Task: estimate the r2SCAN result for magnesium metagermanate ilmenite (0001).
Answer: VBM depth below vacuum 5.84 eV

Q: What does r2SCAN give for the (111) surface of Zr4InGa11 [I4/mmm]?
A: The adsorption energy of intact CH4 (r²SCAN) is -0.13 eV.

Task: estimate the r2SCAN result for C1 Ca1 La2 O6 [P-62m].
Answer: formation energy -3.03 eV/atom

Q: What does r²SCAN+rVV10 give for Cd1 O3 Ra2 [Imm2]?
A: The volume per atom is 20.1 Å³ per atom.

Q: What does r2SCAN give for a dilute As solute in TiMnSi2 [Pbam]?
A: The ΔH_sol(As) is -0.34 eV, the arsenic solution energy E_sol at saturation is 0.43 eV, the lattice volume change per dissolved arsenic atom is 2.4 Å3 and the heat of solution at saturation minus that from the element is 0.77 eV.

Q: What does BEEF-vdW, on RPBE's structures give for the (0001) surface of Pt5Te8 [P-3m1] (slab: large) (remark: relaxed again to a volume 9% larger than its try's)?
A: The adsorption energy ΔE_ads of OH calculated with the BEEF-vdW functional is 0.27 eV, the adsorption energy ΔE_ads of OOH calculated with the BEEF-vdW functional is 3.27 eV and the ΔE(*OH) − ΔE(*OOH) from DFT with BEEF-vdW is -3.00 eV.

Q: What does r²SCAN+rVV10 give for Cs2 La1 Nd1 Se4 (001) [P2/m]?
A: The surface energy is 0.49 J/m^2.

Q: What does r²SCAN+rVV10 give for indium metal (In) [I-43d]?
A: The magnetization M is 0.00 μB per atom.

Task: estimate the r²SCAN+U result for Cu1 O2 V1 [C2/m].
Answer: theoretical direct band gap 1.03 eV

Q: What does r2SCAN give for Cu1 La1 Sb2 (103) [P4/nmm]?
A: The surface energy is 0.78 J/m^2.

Task: estimate the HSE06 result for Cd3 Cu2 Ge4 S12 [I-4].
Answer: theoretical direct band gap 2.46 eV and theoretical E_gap with SO coupling 2.46 eV

Q: What does HSE06 give for Ba3 F1 Hf1 O8 Sc1 Zr1 [Imma]?
A: The magnetization M is 0.00 μB per atom.

Q: What does r2SCAN give for a Va_O^{0} center in Ag2 O7 Pt2 [Fd-3m] (O-rich conditions)?
A: The ΔEf is 0.96 eV.

Task: estimate the r2SCAN result for La1 Pt6 Rb1 Y1 [P-3m1].
Answer: density 13.75 g cm⁻³, decomposition energy ΔEd (compound minus competing phases) 70 meV atom⁻¹, cohesive energy Ec 5.61 eV/atom and total DOS at the Fermi energy 0.56 per eV per atom

Task: estimate the r²SCAN+rVV10 result for chalcopyrite BeSnAs2.
Answer: formation energy -0.26 eV/atom

Q: What does HSE06 give for Ac2TiO5 [Pna21]?
A: The theoretical E_gap is 5.21 eV.